First-principles data

Formula	Space group	System	Functional	Remark	Result
SiH3CH3* → CH3* + SiH3* on Br-precovered, Si-terminated Mo3Si(110) (7.4 Br/nm²)	-	lateral cell area: 1.35 nm²	harmonic transition-state theory on RPBE//rev-vdW-DF2	the layer rearranges into a higher form than its reference, and a lower one may exist; an adsorbed state may be short-lived	common logarithm of the rate constant of the back reaction in s⁻¹ per site, at 300 °C and unit coverages 13.1
Al(Me-amd)(C2H5)2 adsorbed on Al/Sc-terminated Al3Sc(111)	-	Me-amd: N,N'-dimethylacetamidinate	rev-vdW-DF2	this method missed its lab check on binding energies	harmonic Gibbs free energy of adsorption at 10 Pa and 200 °C 0.21 eV
bare Ir(111)	-	ordered monolayer of the sulfonic acid C8H18O3S (R-SO3H → RSO3* + ½ H2, R = octyl), 4.49 molecules per nm², 2 per cell	r2SCAN+rVV10 on rev-vdW-DF2 geometries	not checked against measurements	substrate work function before coating 5.64 eV
V_N + H near the Al2O3/Al0.25Ga0.75N(0001) interface	-	1.5 Å from the Al2O3/Ga-face Al0.25Ga0.75N(0001) interface (interface 1), on the Al0.25Ga0.75N side	HSE06 hybrid DFT	one site in one model; a metastable level; includes a wider rearrangement of the stack; its depth differs with its charge; this method missed its lab check	-1/-2 CTL relative to the Al0.25Ga0.75N VBM 3.66 eV
amorphous indium-gallium oxide (1:2 In:Ga)	-	O atom (neighbours Ga at 1.95 Å (which has 5 O), In at 2.14 Å (5 O), In at 2.23 Å (6 O)), melt-quench model no. 5, without defects, 1 eV smearing, energy calibration from the experimental ZnO peak position	LAK with a full core hole on r2SCAN geometries	not checked against measurements; a learned potential made the glass	maximum cross-section σ_max of the 1st of 3 O K-edge absorption peaks 0.83 Mb; O K-edge XANES peak height (absolute cross section, 2nd of 3 peaks) 0.84 Mb; O K-edge XANES peak cross-section (peak 3 of 3) 0.34 Mb
H_i defect in amorphous In-Ga-Zn oxide, cation ratio In:Ga:Zn = 1:4:1	-	174-atom cell, configuration 7, Fermi energy at the conduction band edge, ½H2 reference	r2SCAN meta-GGA	a learned potential made the glass; the activation energy is too high, to judge by measurements	ΔE_f(min) + ΔE_m(long-range) for charge state +1 0.39 eV
gaseous SiMe(OH)2	-	name: dihydroxo(methyl)silicon	binary-encounter-Bethe (BEB) theory on G0W0 levels//ωB97X-D3(BJ)	not checked against measurements	total ionization cross section at an incident electron energy of 8 eV 0.00807 Å²; total ionization cross section at an incident electron energy of 10 eV 0.256 Å²; total ionization cross section at an incident electron energy of 12 eV 0.494 Å²; total ionization cross section at an incident electron energy of 15 eV 1.35 Å²; total ionization cross section at an incident electron energy of 20 eV 3.53 Å²; total ionization cross section at an incident electron energy of 30 eV 6.77 Å²
amorphous phase of In-Ga-Zn-O with 2:1:3 cation stoichiometry	-	O atom (bonded to 1 In, 1 Ga and 1 Zn; 3.07 Å from the defect) at an O vacancy holding two H (charge 0; as two H on metals; the missing O was bonded to 1 Ga and 3 Zn; nearest metals Zn at 1.9 Å, Zn at 2.0 Å, Zn at 2.5 Å, Ga at 3.2 Å and Zn at 3.3 Å)	r2SCAN meta-GGA	such values missed their lab check; a learned potential made the glass	¹⁷O quadrupole coupling constant (C_Q) 5.71 MHz; EFG asymmetry parameter η 0.27
aqueous etch step in which water, assisted by NH3, cleaves the Si-Si bond of the Si cluster model SiH2F-SiH3	-	3 extra explicit H2O, [etchant] = 1 M, associative pathway	ωB97M-V/SMD//B3LYP-D4	this method missed its lab check	relative electronic energy of the pre-reactive complex (separated reactants set to zero) -32.5 kJ mol⁻¹; electronic energy of the first transition structure (Si–O formation accompanied by 2 H transfers) measured from the reactants at infinite separation -13.6 kJ mol⁻¹; electronic energy of adduct IM1 with respect to the separated reactants -52.4 kJ mol⁻¹; electronic energy of the second transition state (Si–Si bond breaking) with respect to the isolated reactants -19.9 kJ mol⁻¹; electronic energy of the post-cleavage intermediate Int2 (new ligand on the central atom) relative to the separated-reactant asymptote -26.8 kJ mol⁻¹; electronic energy of the third saddle point (H transfer) relative to the separated-reactant limit -22.8 kJ mol⁻¹
5-fold site of α-AlF3(01-12)	-	ligand transfer F* + SiCl4 → Cl* + SiFCl3, which hands Cl to a top Al atom (originally bonded to 5 F; already with 1 Cl in place of as many F), A = 1.92 nm² per surface cell	r2SCAN+rVV10	this method missed its lab check on barriers; a more strongly bound state lies off this path; other bonds change too; the barrier may be largely the molecule's release from another site; the ligand ends on another atom	overall barrier including desorption (largest rise from any state to a later one) 0.50 eV
fully passivated Ge(100)-2×1 with one SH on each dimer atom along one side of the row and one H on each along the other	-	band of the rock of CH3 bonded to Si (mixed with the antisymmetric Si-C stretch of CH3 bonded to Si; the 3rd highest in wavenumber of 3 such; 3 modes per cell) at the reacting site after the step S-H* + SiMe3(NMe2) → S-SiMe3* + HNMe2, A_cell = 1.3 nm²	rev-vdW-DF2	the product may have lower forms	harmonic band position averaged over modes with intensities as weights 672 cm^-1
amorphous phase of In-Ga-Zn-O with 1:2:1 cation stoichiometry	-	In atom (bonded to 5 O; 3.81 Å from the defect) at an O vacancy holding one H (charge +1; as H on metal; the missing O was bonded to 2 Ga and 1 Zn; nearest metals Ga at 1.7 Å, Zn at 2.2 Å, Ga at 2.9 Å, Ga at 3.0 Å and Zn at 3.3 Å)	LAK on r2SCAN geometries	such values missed their lab check, which had only other elements; a learned potential made the glass; includes a lasting rearrangement of the glass	nuclear quadrupole interaction constant C_Q(¹¹⁵In) 88 MHz
amorphous In-Ga oxide (In:Ga = 3:1)	-	O atom (neighbours In at 2.10 Å (which has 5 O), In at 2.13 Å (6 O), In at 2.14 Å (5 O); 2.3 Å from the defect) at interstitial H (charge -1; as H on metal; nearest metals Ga at 1.6 Å, In at 2.3 Å, In at 3.0 Å, Ga at 3.4 Å and In at 3.5 Å)	HSE06 on r2SCAN geometries	such values missed their lab check; a learned potential made the glass; usually not the lowest form at this charge; includes a lasting rearrangement of the glass	¹⁷O quadrupole coupling constant (C_Q) 4.19 MHz; EFG asymmetry parameter η 0.30
4H-carborundum	-	Pd replacing C, 4H, hexagonal carbon site, neutral charge state, defect density 1e20 cm⁻³	HSE06 (partly with r2SCAN force constants) + T-matrix and Boltzmann transport	the same calculation in r2SCAN missed its lab check; from a small supercell, whose images affect the defect strongly	300 K lattice thermal conductivity k_⊥c 145 W/(m·K); lattice thermal conductivity along the c axis at 300 K 131 W/(m·K)
gas-phase proton-transfer reaction SiH2I2 + HBr → SiH2BrI + HI	-	-	PW6B95-D3(BJ)//ωB97X-D3(BJ)	the same calculation in ωB97M-V missed its lab check on activation energies	ΔH‡(298 K) relative to separated reactants on the singlet surface 134.6 kJ mol⁻¹
TiSi2	Fddd	free-standing 1.24 nm thick (111) film, with a the shortest axis and c the longest, 20 atomic layers, both faces Si-terminated and cut 0.28 Å above the next Si layer, with 4.4 H atoms/nm² adsorbed in an ordered layer on the top face, 300 K, current along [10-1]	r2SCAN meta-GGA	not checked against measurements; for the clean film: partly reconstructed from the ideal cut	G_bal/G_bal,clean along the same crystal direction 0.898
amorphous gallium-zinc oxide (1:5 Ga:Zn)	-	O atom (bonded to 1 Ga and 2 Zn; 2.86 Å from the defect) at an O vacancy holding one H (charge +1; as H on metal; the missing O was bonded to 1 Ga and 3 Zn; nearest metals Zn at 1.7 Å, Zn at 2.1 Å, Zn at 2.2 Å, Ga at 3.0 Å and Zn at 3.4 Å)	LAK on r2SCAN geometries	such values missed their lab check; a learned potential made the glass; the sign means little, as η is near 1	¹⁷O quadrupole coupling constant (C_Q) 2.65 MHz
gaseous B(NH2)(NHtBu)2	-	name: aminobis(tert-butylamino)borane	B2GP-PLYP-D3(BJ)//ωB97X-D3(BJ)	-	vertical ionization potential 7.90 eV
divanadium nitride	P-31m	Rh replacing vanadium	RPBE on r2SCAN geometries	not checked against measurements	defect formation energy of dissolved Rh, chemical potentials fixed by bulk Rh and bulk V 2.16 eV
amorphous InGaZnO4 with 6.9 OH per nm²	-	gain peak (mostly the bend of OH bonded to Mo) in the infrared difference spectrum (after less before, reacting groups only, field normal to the surface, 20 cm-1 line width) of the step O-MoO2Cl* + H2O → O-MoO2(OH)* + HCl (earlier: MoO2Cl2 binds at O-H and loses Cl as HCl), 1.2 nm² cell	r2SCAN+rVV10	not checked against measurements; one small patch, and a learned potential made the glass; the product may have lower forms	IR intensity gained per cell (single-line equivalent at equal height) 13 km/mol
zinc-blende GaAs	F-43m	interstitial W, charge +1, spin 1/2, about C3v symmetry, nucleus: W with 4 Ga at 2.57 to 2.74 Å and 6 As at 2.78 to 2.89 Å, part of the defect and with the most spin	PBEsol on HSE06 geometries	-	local spin population from Voronoi analysis 0.612 electrons
elemental tantalum	P42/mnm	H trapped at a vacancy, the lowest of the inequivalent Ta sites, equilibrium vacancy concentration, 1 bar H2, compound formation suppressed	r2SCAN meta-GGA	not checked against measurements	log₁₀ solubility of H (H/host atomic ratio) at 100 °C -34.9; log₁₀ solubility of H (H/host atomic ratio) at 400 °C -21.0; log₁₀ solubility of H (H/host atomic ratio) at 800 °C -14.5
α-cristobalite SiO2(101) with 4.9 F atoms per nm²	-	ligand transfer F* + CH3COOH → CH3COO* + HF, which hands CH3COO to a top Si atom (originally bonded to 3 O and 1 F), A = 1.63 nm² per surface cell	transition-state theory on r2SCAN+rVV10	this method missed its lab check on barriers	log10 of the reaction rate per free site (s⁻¹) from the gas at 1 Torr and 150 °C -5.0; log10 of the reaction rate per free site (s⁻¹) from the gas at 1 Torr and 250 °C -4.0; log10 of the reaction rate per free site (s⁻¹) from the gas at 1 Torr and 350 °C -3.3; log10(k/s⁻¹) from the adsorbed state at 150 °C 0.8; log10(k/s⁻¹) from the adsorbed state at 250 °C 2.9; log10(k/s⁻¹) from the adsorbed state at 350 °C 4.2
gaseous MoOCl(NEt2)	-	name: chloro(diethylamido)oxomolybdenum	G0W0@ωB97X-D3(BJ)//ωB97X-D3(BJ)	not checked against measurements; a ground state's spin is unsure	binding energy of the occupied level numbered 7 from the HOMO, degenerate sets counted once 11.4 eV; binding energy of the occupied level numbered 8 from the HOMO, degenerate sets counted once 11.5 eV; binding energy of the occupied level numbered 9 from the HOMO, degenerate sets counted once 11.9 eV; binding energy of the occupied level numbered 10 from the HOMO, degenerate sets counted once 12.6 eV; binding energy of the occupied level numbered 11 from the HOMO, degenerate sets counted once 12.7 eV; binding energy of the occupied level numbered 12 from the HOMO, degenerate sets counted once 12.8 eV
β-phase Si3N4(0001) (areal densities: OH 6.0 nm⁻², NH 6.0 nm⁻²)	-	ordered monolayer of the silanetriol C6H3F5O3Si (O-H* + R-Si(OH)3 → O-Si(OH)2R* + H2O, R = pentafluorophenyl), 2 × 10¹⁴ molecules/cm², 1 per cell	BEEF-vdW on rev-vdW-DF2 geometries	not checked against measurements; the silanes aren't cross-linked; the uncoated surface has a lower, rebuilt form	ΔE_rxn per molecule (vs uncoated surface + gas, negative if favourable) -0.99 eV
Si(GeH3)3-H + NH2O⁻ (aqueous Si-H cleavage, SiGe cluster model)	-	3 extra explicit H2O, [etchant] = 1 M, associative pathway	ωB97M-V/C-PCM//B3LYP-D4	this method missed its lab check; the vibrations don't confirm a saddle	relative Gibbs energy of TS1 (Si-O formation, 25 °C, separated reactants taken as zero) 29.6 kJ mol⁻¹
polar Pca2₁ phase of ZrO2 with 6.25 cat.% Mg and compensating vacancies on 3.12% of O sites	-	coherent with the (111) plane of the polar phase at 0% biaxial strain, in its own most stable orientation, one SQS supercell (Zr30Mg2O62)	GGA-PBEsol	not checked against measurements	ΔE relative to the polar Pca2_1 film -1.2 meV per formula unit
amorphous indium-zinc oxide (2:1 In:Zn)	-	O atom (neighbours In at 2.13 Å (which has 5 O), In at 2.14 Å (5 O), In at 2.14 Å (5 O), In at 2.38 Å (6 O)), quenched configuration 7, free of defects, after an energy-lowering rearrangement, broadening width 1 eV, measured ZnO peak used as the energy calibration standard	LAK with a full core hole on r2SCAN geometries	such values missed their lab check; a learned potential made the glass	leading-edge position of the O K-edge XAS at σ_abs = 0.25 Mb 531.68 eV; normalized first moment of the O K-edge XAS spectrum over 528–548 eV 538.23 eV; O K-edge NEXAFS peak position (1st of 4) 533.4 eV; energy of the 2nd of 4 maxima in the oxygen K-edge X-ray absorption spectrum 535.6 eV; position of the 3rd of 4 oxygen K-edge X-ray absorption peaks 537.6 eV; 4th peak energy in O K-XANES (of 4 peaks) 545.3 eV
alpha-gallium mononitride	-	complex of Ge replacing Ga and Li replacing Ga, charge 0, spin 1/2, about Cs symmetry, nucleus: Ga with 4 N at 1.93 to 1.96 Å, 1.94 Å from the atom with the most spin, mean of 2 alike	r2SCAN on HSE06 geometries	the isotropic part lacks core polarization; in a test radical the isotropic part was over 25% off the all-electron value	isotropic hyperfine parameter a(⁶⁹Ga) -92.8 MHz; b(⁶⁹Ga) (axial hf term, A∥ = a + 2b) 1.06 MHz
regular Si-N bond near the nitrided SiO2/4H-SiC interface on the polar faces	-	0.3 Å into the amorphous SiO2 from interface 1, the Si face, (0001), of 4H-SiC against nitrided SiO2, total charge 0, reaction: among the atoms of Si-N + HCl, a step that breaks Si-C and Cl-H and forms Si-Cl, Si-C and N-H	HSE06 hybrid DFT	one path at one site in one model; a more direct path may be much lower; more than one step, with one saddle converged; not checked against measurements	ΔE_TS vs. neutral site + HCl(g) 2.40 eV
diffusion of C along the Mo(110)–β-Si3N4(0001) coincidence boundary	-	15:2 coincidence cell, rotation angle 19.5°, Si3N4 strained by 3.6% and 1.5%	r2SCAN meta-GGA	this method missed its lab check; an idealized interface; some host atoms leave their sites in the lowest form	interstitial C energy relative to the most stable C site there 0.00 eV
gaseous GeCl2(OH)	-	name: dichloro(hydroxo)germanium	G0W0@ωB97X-D3(BJ)//ωB97X-D3(BJ)	not checked against measurements	binding energy of the occupied level numbered 1 from the HOMO, degenerate sets counted once 9.7 eV; binding energy of the occupied level numbered 2 from the HOMO, degenerate sets counted once 12.1 eV; binding energy of the occupied level numbered 3 from the HOMO, degenerate sets counted once 12.2 eV; binding energy of the occupied level numbered 4 from the HOMO, degenerate sets counted once 12.3 eV; binding energy of the occupied level numbered 5 from the HOMO, degenerate sets counted once 12.4 eV; binding energy of the occupied level numbered 6 from the HOMO, degenerate sets counted once 12.7 eV